DFT results

r2SCAN+rVV10 gives Ba₄Co₂S₄I₅ in I4/m a magnetization M of 0.1 μ_B/atom.

r2SCAN+U+rVV10 predicts that NiFe2I8 in C2/m has a magnetization M of 0.0 μ_B/atom.

r²SCAN predicts that Zr2NiAl3 in R-3m has a magnetization M of 0.0 μ_B/atom.

r2SCAN+U gives NaPbCrF₆ in P3̄1c a magnetization M of 0.3 μ_B/atom.

r²SCAN gives CaAg₂F₅ in Pbcn a magnetization M of 0.1 μ_B/atom.

r²SCAN predicts that La₃Cr₂C₆ in P6₃/m has a magnetization M of 0.0 μ_B/atom.

r²SCAN gives AgRuTaO₆ in P312 a magnetization M of 0.2 μ_B/atom.

r²SCAN gives Ba₇Ca₅ in C2/m a magnetization M of 0.1 μ_B/atom.

r²SCAN gives Fe₂HfSb in Fm3̄m a magnetization M of 0.0 μ_B/atom.

r²SCAN predicts that Fe₅Rh in C2/m has a magnetization M of 2.5 μ_B/atom.

r²SCAN predicts that MnCuZn₆ in P4/mmm has a magnetization M of 0.4 μ_B/atom.

r²SCAN predicts that BaNb₃S₆ in P6₃/mcm has a magnetization M of 0.0 μ_B/atom.

r²SCAN gives Fe₂TeSe₃ in Pm a magnetization M of 0.0 μ_B/atom.

r²SCAN predicts that Sc₂Ag in I4/mmm has a magnetization M of 0.6 μ_B/atom.

r²SCAN gives LaCoIn₅ in P4/mmm a magnetization M of 0.0 μ_B/atom.

r²SCAN predicts that Ba(O₂)₃ in C2/c has a magnetization M of 0.0 μ_B/atom.

r²SCAN predicts that Pt₂MnGe in Cmcm has a magnetization M of 1.1 μ_B/atom.

r²SCAN gives YFe₁₀Si₂ in Immm a magnetization M of 1.9 μ_B/atom. Measurements on YFe10Si2 (ThMn12 type, I4/mmm) find a saturation moment per atom of 1.004 μB (293 K).

r²SCAN gives Ti3Ga in Pmmn a magnetization M of 0.0 μ_B/atom.

r²SCAN predicts that Mn₂CoZnN in P4/mmm has a magnetization M of 1.6 μ_B/atom.

r²SCAN gives MgCo₆SbAs₃ in P6̄m2 a magnetization M of 0.0 μ_B/atom.

r²SCAN gives PuPdSn in P6₃/mmc a magnetization M of 0.0 μ_B/atom.

r²SCAN gives Ti₁₂In₃Ga in P4/mmm a magnetization M of 1.1 μ_B/atom.

r2SCAN+rVV10 predicts that C₆H₁₂CuN₂O₈ in Fdd2 has a magnetization M of 0.0 μ_B/atom.

r²SCAN gives CrMn₆Co₅ in Cmmm a magnetization M of 1.8 μ_B/atom.

r2SCAN+U+rVV10 predicts that CsKCuCl₄ in P2₁/m has a magnetization M of 0.0 μ_B/atom.

r²SCAN predicts that Ca₂MgPtO₆ in C2/m has a magnetization M of 0.2 μ_B/atom.

r2SCAN+U gives KTlPuCl6 in Cc a magnetization M of 0.4 μ_B/atom.

r2SCAN+rVV10 gives UNpBr₆ in C2/m a magnetization M of 0.0 μ_B/atom.

r²SCAN predicts that LaSc₂Mg₉ in R3̄m has a magnetization M of 0.0 μ_B/atom.

r2SCAN+U predicts that La₂CrO₅ in Pnma has a magnetization M of 0.0 μ_B/atom.

r²SCAN gives Ba₂Fe₂N₃ in Cmce a magnetization M of 0.0 μ_B/atom.